Calculated properties

the aqueous cleavage of the Si-N bond of Si(OPO(OH)2)(OH)2-NHSiH3 (a cluster model of nitride in phosphoric acid) by HF2⁻, 3 further explicit waters, etchant at 1 mol/L, associative path by PBE0-D3(BJ)/SMD//B3LYP-D4 (remark: this method missed its lab check) -> Gibbs energy of the product complex relative to the separated reactants (25 °C) -79.7 kJ/mol
the gas-phase dissociative electron attachment e⁻ + AlCl2(dmae) → AlCl2 + dmae⁻, dmae: 2-dimethylaminoethoxo by ωB97M-V//ωB97X-D3(BJ) (remark: not checked against measurements) -> thermochemical threshold energy at 0 K 4.46 eV
CF3COOH adsorbed on amorphous Si2N2O with 1.7 NH2, 3.4 OH and 3.4 NH per nm², coverage 0.85 per nm², intact by r²SCAN+rVV10 (remark: one small patch, and a learned potential made the glass; the surface is metastable, as it has a lower form; at best metastable, as a reacted form is lower in r2SCAN+rVV10) -> shortest hydrogen bond (O-H···O, from the adsorbate's H to the acceptor) 1.58 Å, largest change in O-H bond length on adsorption 0.046 Å, largest change in C-O bond length on adsorption -0.036 Å, largest change in C-F bond length on adsorption 0.009 Å
cubic diamond (carbon), complex of boron at a substitutional site and nitrogen at a substitutional site, ground-state configuration in each charge state by DFT-r2SCAN -> lowest principal value of the elastic dipole (positive if it expands the crystal) (charge 0) 2.8 eV, middle principal value of the elastic dipole (positive if it expands the crystal) (charge 0) 3.4 eV, highest principal value of the elastic dipole (positive if it expands the crystal) (charge 0) 3.4 eV
second intermediate in the aqueous cleavage of the Si-Si bond of SiH(SiH3)2-SiH3 (a cluster model of silicon) by water (helped by NH3), 3 further explicit waters, etchant at 1 mol/L, associative path; at this point: with the bond broken and a new group on the center by ωB97M-V/SMD//B3LYP-D4 -> intrinsic atomic orbital charge on the central Si 0.66 e, intrinsic atomic orbital charge on the leaving Si -0.26 e, Si-O Wiberg bond order (new bond) 0.74
Pbcn HfO₂ doped with Mo on 6.25% of cation sites, charge-compensated by vacancies on 3.12% of cation sites, stress-free, Hf₂₉Mo₂O₆₄ SQS supercell, one configuration by r²SCAN+rVV10 -> mean Bader charge of Mo 2.89 e, mean Bader charge of Hf 2.73 e, mean Bader charge of O -1.33 e
Al₄Ca (I4/mmm), complex of one Ca atom on an Al site and one Al vacancy by RPBE (remark: not checked against measurements) -> binding energy (positive if they attract) (Al vacancy and Ca on Al's site) 1.21 eV
initially bare RuAl(110), after adsorbing 8.0 Br per nm², 1.00 nm² cell by rev-vdW-DF2//r²SCAN+rVV10 (remark: r2SCAN+rVV10 missed its lab check on level shifts; r2SCAN+rVV10's magnetism here may be an artefact) -> work function 4.70 eV, change in work function from the unmodified surface -0.23 eV